First-principles data

When the reaction HfCl4 → HfCl3* + Cl* at a full inhibitor layer of aniline (bound by aniline + OH* → C6H6N* + H2O; 4.3 per nm²), less one molecule per cell, on a-InGaZnO4 (6.9 OH/nm²) (at a gas pressure of 10 Pa, in a 1.16 nm² simulation cell) is calculated with transition-state theory on rev-vdW-DF2//r2SCAN+rVV10 (remark: not checked against measurements; from a constrained structure, not a true saddle; one patch of a glass that a learned potential made; the product can fall back, so it assumes a further step that takes 1 s; the slab has a lower form; with estimated vibrations), the log₁₀ of the net reaction rate per surface site (s⁻¹) at 150 °C, side reactions ignored is -4.7, the log₁₀ of the net reaction rate per surface site (s⁻¹) at 250 °C, side reactions ignored is -6.5 and the log₁₀ of the net reaction rate per surface site (s⁻¹) at 350 °C, side reactions ignored is -7.7.